Simulation summary

compound	symmetry	system	functional	density of states within about 0.4 eV of the Fermi level [states/eV per atom]
Sc9ZrAl2 intermetallic	P4/mmm, no. 123	-	DFT (LDA)	1.341
TaNbInC (tantalum niobium indium carbide)	P-6m2, no. 187	neutral Ta self-interstitial, 32-atom cell	HSE12s	0.344
TaWMoSi6 (tantalum tungsten molybdenum silicide)	I4mm, no. 107	neutral Si monovacancy (next to 1 Mo, 5 Si and 4 W), 36-atom cell	DFT-HSE06	0.246
ThPo2Br2	C2/m	S substituting for Br, 1 in 12	DFT-r2SCAN	0.185